Calculated properties

Task: estimate the LAK on r²SCAN geometries result for heavily doped InGaZnO4 (R3m) in which 1.4×10²¹ titanium atoms per cm³ replace 11.1% of the zinc atoms (crystal with separate Ga and Zn layers, neutral dopants in a periodic supercell, undoped r2SCAN lattice parameters, without SOC) (remark: not checked against measurements).
Answer: mean energy of the third-lowest majority-spin Ti d level in the conduction band (above the valence band edge) 5.30 eV, bottom of the third-lowest majority-spin Ti d level in the conduction band (above the valence band edge) 5.16 eV, top of the third-lowest majority-spin Ti d level in the conduction band (above the valence band edge) 5.46 eV, filling of the third-lowest majority-spin Ti d level in the conduction band 0.0 % and share on Ti of the third-lowest majority-spin Ti d level in the conduction band 61 %